Computed values

Within DFT (LDA), the (11-20) surface of Cd5STe4 (space group R3m) (4.5 Å film) is found to have a computed band gap of 2.0 eV.
Within hybrid DFT (HSE06), the (110) surface of MgSc2In (space group Pmmm) (7.7 Å film) is found to have a density of states within about 0.2 eV of the Fermi level of 0.814 states/eV per atom.
Within rMS-RPBEl, tetragonal nickel bismuth oxide NiBiO<sub>4</sub> (space group I4<sub>1</sub>md, No. 109) is found to have a density of states within about 0.4 eV of the Fermi level of 0.080 states/eV per atom, a spin polarisation near the Fermi level of 61.69 % and a largest spin moment on one atom of 0.920 μB.
Within hybrid DFT (HSE06), the (110) surface of BaGeP2 (space group I-42d) (10.2 Å film) is found to have an electron affinity of 2.7 eV.
Within HSE12s, hexagonal Y-Ir compound Y<sub>5</sub>Ir<sub>3</sub> (space group P6<sub>3</sub>/mcm, No. 193) is found to have a density of states within about 0.4 eV of the Fermi level of 0.606 states/eV per atom.
The (101) surface of RbIF (space group I4/mmm) (8.1 Å film) was studied in hybrid DFT (HSE06) (remark: doubtful: it includes the strain energy of another functional's geometry), where its surface energy equals 0.1 J/m2.
orthorhombic Co-Pt-Ni compound CoPt<sub>6</sub>Ni<sub>5</sub> (space group Cmmm, No. 65) was studied in DFT (r2SCAN), where its lowest optical phonon at the zone centre (negative if imaginary) equals -168.4 cm⁻¹.
A neutral Ge vacancy in V6WGe (space group Pm-3) (32-atom cell) was studied in r²SCAN+SOC, where its density of states within about 0.4 eV of the Fermi level equals 1.041 states/eV per atom.
monoclinic ordered Cd<sub>0.25</sub>Zn<sub>0.125</sub>Hg<sub>0.625</sub>S<sub>0.25</sub>Te<sub>0.75</sub> (space group Cm, No. 8) was studied in SOGGA11, where its volume equals 35 Å³/atom.
A neutral Zn vacancy in V2ZnN (space group R-3m) (28-atom cell) was studied in HSE12s, where its density of states within about 0.4 eV of the Fermi level equals 0.450 states/eV per atom.
Within hybrid DFT (HSE06), As substituting for O (site 2 of 2) in NaHgPO4 (space group Cmcm) (1 in 16) is found to have a computed widest gap near the Fermi level of 2.019 eV, a computed gap between filled and empty levels of 2.019 eV, a net spin moment of the cell of 1 μB and a largest spin moment on one atom of 0.422 μB.
Within hybrid DFT (HSE06), monoclinic La-Ni-Cu compound LaNi<sub>6</sub>Cu<sub>6</sub> (space group C2/m, No. 12) is found to have a density of states within about 0.4 eV of the Fermi level of 0.389 states/eV per atom.
Nb substituting for Si in beta-Sr2SiO4 (space group P21/c) (1 in 4) was studied in hybrid DFT (HSE06) (remark: doubtful), where its largest spin moment on one atom equals 0.320 μB.
Within rVV10, HfNi2Si2 (space group I4/mmm) is found to have a density of states within about 0.4 eV of the Fermi level of 0.553 states/eV per atom.
Within DFT (r2SCAN), the (100) surface of Sc6RuCo (space group I4/mmm) (4.4 Å film) (remark: doubtful) is found to have a work function of 3.3 eV.
Zn-site Al (Al<sub>Zn</sub>) (next to 1 Ni, 7 Rh and 6 Zn) in trigonal Rh-Ni-Zn compound Rh<sub>2</sub>NiZn<sub>3</sub> (space group P-3m1, No. 164) (1 out of 18) was studied in hybrid DFT (HSE06), where its substitution energy equals -1.9 eV.
A neutral Al vacancy (V<sub>Al</sub>) (13-fold site) in tetragonal Ir-Pt-Al compound Ir<sub>3</sub>PtAl<sub>4</sub> (space group P4/mmm, No. 123) (32 atoms/cell) was studied in optB88-vdW, where its density of states within about 0.4 eV of the Fermi level equals 0.256 states/eV per atom.
orthorhombic ordered Cs<sub>0.75</sub>Na<sub>0.25</sub>Te (space group Immm, No. 71) was studied in hybrid DFT (HSE06), where its computed smallest direct gap equals 1.463 eV and its hole mass (harmonic mean over directions) equals 0.992 m_e.
Within DFT (LDA), Al substituting for Cu in Cu2HgSnS4 (space group I-42m) (1 in 8) (remark: doubtful: it includes the strain energy of another functional's geometry) is found to have a substitution energy of -0.1 eV.
orthorhombic radium gold oxide Ra<sub>2</sub>AuO<sub>3</sub> (space group Immm, No. 71) was studied in DFT-PBEsol, where its bulk modulus equals 81 GPa.
A slab cut parallel to the (100) plane of Sc-Pt-Ga compound Sc<sub>2</sub>Pt<sub>2</sub>Ga (≈8-Å-thick layer with the outermost Ga substituted by Al, indices in the ordered crystal's lattice basis) was studied in hybrid DFT (HSE06), where its computed band gap equals 0.0 eV.
Ga-site Ge (Ge<sub>Ga</sub>) in tetragonal Mg-Ir-Zn-Ga compound MgIr<sub>4</sub>Zn<sub>2</sub>Ga (space group P4/mmm, No. 123) (1 out of 4) was studied in GAM (remark: doubtful: it includes the strain energy of another functional's geometry), where its substitution energy equals -0.2 eV.
Within r²SCAN+D3(BJ), neutral O at an interstitial site (O<sub>i</sub>) in monoclinic strontium silver germanide SrAg<sub>4</sub>Ge<sub>2</sub> (space group P2/m, No. 10) (28-atom simulation cell, with respect to the elemental phases) (remark: doubtful: it includes the strain energy of another functional's geometry) is found to have a formation energy of -1.8 eV.
A slab cut parallel to the (110) plane of Fr-Bi compound Fr<sub>3</sub>Bi (~10 Å thick, outermost Fr replaced by Na) was studied in hybrid DFT (HSE06), where its work function equals 3.0 eV.